{"formula": "rhombohedral AlF3", "case": "Bi on Al's site", "xc": "r2SCAN", "local magnetic moment on the Bi atom in charge state -1, within its PAW sphere [Bohr magnetons]": 0.54}